Calculated properties

We ran transition-state theory on r2SCAN+rVV10 on HfCl4 adsorbed on a full inhibitor layer of 1,3-dimethylimidazol-2-ylidene (bound by IMe → C5H7N2* + ½ H2; 3.4 per nm²) on clean tungsten (110) surface (1.48 nm² supercell) (remark: not checked against measurements; with estimated vibrations) and found that its log10 of the desorption prefactor of the molecularly adsorbed species in s⁻¹ at 250 °C is 18.3. When the reaction [C6H5N]H* + ZnEt2 → [C6H5N]ZnEt* + C2H6 (ZnEt2 = diethylzinc) at a full inhibitor layer of aniline (bound by aniline → C6H6N* + ½ H2; 4.5 per nm²), less one molecule per cell, on clean TiN (100) facet (1.78 nm² supercell) is calculated with optB88-vdW//r2SCAN+rVV10 (remark: not checked against measurements), the energy of the transition state with respect to the separated reactants is 0.84 eV and the reaction energy from the separated reactants to the separated products is -1.33 eV. When the reaction Mo(cht)(CO)2* + H2 → MoH(CO)2(cht·H)* on amorphous HfO₂ at an OH density of 6.7 per nm² with adsorbed Mo(cht)(CO)₂*, formed by loss of CO from Mo(cht)(CO)₃ (1.19 nm² supercell) is calculated with HSE06-D3(BJ)//r2SCAN+rVV10 (remark: not checked against measurements; one patch of a glass that a learned potential made; the precursor's own reaction is doubtful; the reference surface relaxed to a lower form; the surface rearranged as it relaxed), the ΔE, separated reactants → adsorbed products, annealed surface is 0.14 eV. When the reaction [C5H5N]* + Ru(tmm)(CO)3 → [C5H5N]Ru(tmm)(CO)2* + CO (Ru(tmm)(CO)3 = tricarbonyl(trimethylenemethane)ruthenium) at a full inhibitor layer of pyridine (bound by pyridine → C5H4N* + H*; 2.0 per nm²) on amorphous MoO₃ slab with a surface OH density of 4.1 per nm², modeling the native oxide on molybdenum (1.46 nm² supercell, gas pressure 10 Pa) is calculated with transition-state theory on HSE06-D3(BJ)//r2SCAN+rVV10 (remark: not checked against measurements; a structure isn't fully relaxed; from a constrained structure, not a true saddle; one patch of a glass that a learned potential made; with estimated vibrations), the log10 of the net turnover frequency in s⁻¹ at 150 °C, neglecting competing reactions is -18.7, the log10 of the net turnover frequency in s⁻¹ at 250 °C, neglecting competing reactions is -15.2 and the log10 of the net turnover frequency in s⁻¹ at 350 °C, neglecting competing reactions is -12.9. We ran optB88-vdW//r2SCAN+rVV10 on bis(ethylcyclopentadienyl)ruthenium adsorbed on a full inhibitor layer of butyl(dimethylamino)dimethylsilane (bound by SiMe2(nBu)(NMe2) → SiC8H20N* + ½ H2; 1.9 per nm²) on clean ruthenium (0001) surface (1.57 nm² supercell) (remark: not checked against measurements) and found that its molecular adsorption energy, E(surface + molecule) − E(surface) − E(molecule) is -1.11 eV. When tricarbonyl(trimethylenemethane)ruthenium adsorbed on silicon (100)-(2×1) surface in which every dimer carries one OH group and one hydrogen atom (OH always on the same side of the row) (1.18 nm² supercell) is calculated with transition-state theory on HSE06-D3(BJ)//r2SCAN+rVV10 (remark: not checked against measurements), the molecular desorption activation energy from the local Arrhenius slope at 250 °C is 0.51 eV, the log10 of the first-order rate constant for molecular desorption in s⁻¹ at 150 °C is 11.3 and the log10 of the first-order rate constant for molecular desorption in s⁻¹ at 250 °C is 12.4. When (ethylcyclopentadienyl)(pyrrolyl)ruthenium adsorbed on a full inhibitor layer of aniline (bound by aniline → C6H6N* + ½ H2; 5.4 per nm²), less one molecule per cell, on clean copper (111) surface (1.48 nm² supercell, gas pressure 10 Pa) is calculated with transition-state theory on r2SCAN+rVV10 (remark: not checked against measurements; with estimated vibrations), the log₁₀ of the equilibrium fractional surface coverage of the undissociated molecule at 250 °C, reactions excluded is -9.1. When the reaction O-H* + Mo(cht)(CO)3 → O-Mo(CO)3(cht·H)* (Mo(cht)(CO)3 = tricarbonyl(cycloheptatriene)molybdenum) on native oxide of Co metal (wurtzite CoO(0001) model, 5.7 bridging OH groups per nm²) (1.40 nm² supercell) is calculated with rev-vdW-DF2//r2SCAN+rVV10 (remark: not checked against measurements; this method nearly closes the oxide's gap), the energy of the adsorbed products relative to the separated reactants is -0.43 eV. When the reaction HfCl4 → HfCl3* + Cl* on amorphous Al2O3 with 7.2 F per nm² (1.11 nm² cell, gas at 10 Pa) is calculated with transition-state theory on optB88-vdW//r2SCAN+rVV10 (remark: r2SCAN+rVV10 missed its lab check on sticking probabilities; an unconfirmed saddle; one patch of a glass that a learned potential made; the slab has a lower form; with estimated vibrations), the base-10 logarithm of the reverse rate coefficient in s⁻¹ at 250 °C is 8.9. When the reaction Ru(EtCp)* + H2 → RuH* + EtCpH on amorphous TiO₂ surface with an OH density of 4.1 nm⁻² and chemisorbed O-Ru(EtCp)* formed when Ru(EtCp)(NC4H4) reacts at O-H* and releases pyrrole (1.46 nm² supercell) is calculated with rev-vdW-DF2//r2SCAN+rVV10 (remark: not checked against measurements; from a constrained structure, not a true saddle; one patch of a glass that a learned potential made), the surface reaction barrier starting from the adsorbed state is 1.60 eV and the energy of the transition state with respect to the separated reactants is 1.41 eV. We ran r2SCAN+rVV10 on the reaction N-H* + HfCp(NMe2)3 → N-Hf(C5H5)(NMe2)2* + HNMe2 (HfCp(NMe2)3 = (cyclopentadienyl)tris(dimethylamido)hafnium) on β-Si3N4(0001) with 6.0 Si-H and 6.0 NH per nm² (1.50 nm² cell) and found that its length of the new Hf-N bond in the product is 2.20 Å. We ran transition-state theory on optB88-vdW//r2SCAN+rVV10 on the reaction Hf(NMe2)4 → Hf(NMe2)3* + NMe2* (Hf(NMe2)4 = tetrakis(dimethylamido)hafnium) on bare cubic TaN(100), distorted (1.54 nm² supercell, gas pressure 10 Pa) (remark: r2SCAN+rVV10 missed its lab check on sticking probabilities; a structure isn't fully relaxed; includes a rearrangement of the surface; its electronic state is in doubt; the ideal slab's distortion is peculiar to this cell; the product can fall back, so it assumes a further step that takes 1 s; with estimated vibrations) and found that its log10 of the net turnover frequency in s⁻¹ at 150 °C, neglecting competing reactions is 0.1, its log10 of the net turnover frequency in s⁻¹ at 250 °C, neglecting competing reactions is -0.3, its log10 of the net turnover frequency in s⁻¹ at 350 °C, neglecting competing reactions is -0.6 and its log10 of the net turnover frequency in s⁻¹ at 450 °C, neglecting competing reactions is -0.8.